Computed values

alpha-ThSi2-type lanthanum disilicide [I4$_1$/amd, No. 141], monocrystalline with (100) top facet, current flow in the plane of that facet and normal to [010], zero surface specularity; r2SCAN + a Boltzmann size-effect model (remark: not checked against measurements; its bulk resistivity comes from a calculation that missed its lab check); resistivity of a 5 nm wide square wire at 295 K 59.0 μΩ-cm; resistivity of a 10 nm wide square wire at 295 K 40.8 μΩ-cm; resistivity of a 20 nm wide square wire at 295 K 32.0 μΩ-cm
the Σ83 (735)[11-2] symmetric tilt grain boundary in bcc W; RPBE (remark: not checked against measurements); interfacial work of separation 4.34 J m-2
Mo(110) (clean surface), bis(acetylacetonato)dioxomolybdenum adsorbed on a full inhibitor layer of acetylacetone (enol) (bound by Hacac → C5H7O2* + ½ H2; 3.3 per nm²), simulation cell cross-section 1.54 nm²; r2SCAN+rVV10 (remark: not checked against measurements); non-dissociative adsorption energy (negative if bound) -0.89 eV
O vacancy decorated with NH near the interface of amorphous Al$_2$O$_3$ on amorphous InGaZnO$_4$, at a depth of 0.6 Å in amorphous Al$_2$O$_3$ from interface 1; HSE06 (remark: one site in one model; the passivant doesn't stay bonded at the defect; this method missed its lab check); isotropic 14N hyperfine splitting constant of the atom bearing the most spin density, in the +1 charge state 19.2 MHz
rutile TiO2 with 1 V for Ti and 1 N for O in 8 formula units, lowest arrangement found, stress-free, space group Cm, the ideal rutile cell's axes a ≤ b; r2SCAN+rVV10 (remark: this method missed its lab check; the cell is polar, so this may be a frozen ferroelectric's response; undoped rutile TiO2 comes out much too soft); polar soft-mode frequency ω$_{SM}$ along a 74 cm-1; soft-mode wavenumber along b 74 cm-1; frequency of the soft mode polarized along c 90 cm-1; fraction of the a-axis ionic permittivity due to the soft mode 0.11; relative contribution of the soft mode to the lattice dielectric constant along b 0.11; soft-mode share of the c-axis lattice permittivity 0.14
CH$_2$NH adsorbed on the Cu(111) surface; RPBE//rev-vdW-DF2 (remark: the same calculation in rev-vdW-DF2 missed its lab check); adsorption energy ΔE$_{ads}$ (exothermic negative) -0.18 eV; formation energy E$_f$ with respect to gaseous CH$_4$, NH$_3$ and H$_2$ 2.28 eV
TaRuP [Pnma, No. 62], after r2SCAN structural relaxation, unit cell with b < a < c; HSE06; ⟨v$_F$⟩ 4.15 ×10⁵ m/s
SiH$_3$CH$_3$ adsorbed on the Si-terminated NbSi$_2$(10-12) surface; optB88-vdW//rev-vdW-DF2 (remark: the same calculation in rev-vdW-DF2 missed its lab check); adsorption energy ΔE$_{ads}$ (exothermic negative) -0.70 eV; formation energy E$_f$ with respect to gaseous CH$_4$, SiH$_4$ and H$_2$ -0.46 eV